Calculations on an In atom (bonded to 6 O; to 5 O without the defect; 2.88 Å from the defect) at interstitial H (charge -1; as a hydroxyl; nearest metals Ga at 2.4 Å, Zn at 2.6 Å, Ga at 2.6 Å, In at 2.7 Å and In at 2.9 Å) in a-InGaZnO<sub>4</sub> (cooling rate 3 K/ps) with r2SCAN meta-GGA (remark: not checked against measurements; a learned potential made the glass; metals trap two of the electrons, and in HSE06 such forms are almost never as stable as charge +1; includes a lasting rearrangement of the glass; without the cell's charged background, about 0.2 eV higher per unit of positive charge; with the core hole its sign may differ) yield an initial-state In 1s core-level binding energy shift relative to the In average in the defect-free film of 0.19 eV and an initial-state contribution to the In 1s binding energy shift, referenced to the same atom with no defect present of 0.06 eV.

Calculations on B on Al's site in wurtzite AlN (P63mc) (charge 0, C3v symmetry, atom: the defect's B, with 4 N as neighbours) with r2SCAN meta-GGA yield an ω<sub>E</sub> (stiffest axis, all other atoms clamped) of 631 1/cm, an Einstein wavenumber along the intermediate principal axis (all other atoms fixed) of 605 1/cm and a lowest vibrational wavenumber from the single-atom partial Hessian (all other atoms frozen) of 603 1/cm.

With r2SCAN+rVV10 on rescaled r2SCAN geometries, we obtain for interstitial H in vanadium aluminum carbide (P6<sub>3</sub>/mmc) (H at its most stable position, relative to H<sub>2</sub> gas) (remark: not checked against measurements) an E<sub>sol</sub> (no ZPE) of 0.24 eV and a ZPE-corrected solution energy (ZPE from r2SCAN) of 0.27 eV.

With ωB97X-D3(BJ), we obtain for gaseous PMe2(SMe) (name: (methanethiolato)dimethylphosphine) a zero-point energy of 3.152 eV.